DFT results

crystal & space group & system & method & remark & work function [eV] \\
\hline
AlGa2Ni4Y & R-3m & (11-20) surface, 6.0 Å film & HSE & - & 4.44 \\
InTiHfN & P-3m1 & (11-20) surface, 7.9 Å film & HSE & - & 3.39 \\
Al3Cu2CoZrHf2 & Amm2 & (010) surface, 16.7 Å film & HSE12s & - & 3.47 \\
Pd3Te2 & - & (010) thin film, about 11 Å thick, with Se for the outermost Te & HSE & - & 5.02 \\
Ti2BN & Cmcm & (100) surface, 4.7 Å film & r²SCAN & - & 3.71 \\
YSi2 & - & (110) thin film, about 8 Å thick & rev-vdW-DF2 & - & 4.05 \\
Ir8Ru & I4/mmm & (110) surface, 17.2 Å film & GGA-PBEsol & - & 5.62 \\
RuUB4 & Cmmm & (010) surface, 14.0 Å film & HSE & - & 3.29 \\
MnPt3Cu & Cmcm & (001) surface, 5.8 Å film & GGA-PBEsol & not the ground state & 5.21 \\
VK2Br6 & Fm-3m & (111) surface, 5.9 Å film & r²SCAN & doubtful: the run may have ended in a false, metastable or unconverged electronic or spin state & 6.05 \\
SnAs & - & (10-10) thin film, about 10 Å thick, with Au for the outermost As & GGA-PBEsol & - & 4.34 \\
AgAu2Mn & I-4m2 & (100) surface, 6.0 Å film & DFT-LDA & - & 4.82 \\
GaInAsSb & P4mm & (110) surface, 8.1 Å film & TM & - & 4.09 \\
Fe3Ti2Zr & P4/mmm & (110) surface, 8.4 Å film & GGA-PBEsol & - & 4.35 \\
TaNbWMo & P4mm & (110) surface, 4.5 Å film & DFT-LDA & - & 4.77 \\
KNi2Sb2P2 & Immm & (100) surface, 9.4 Å film & r²SCAN & - & 3.81 \\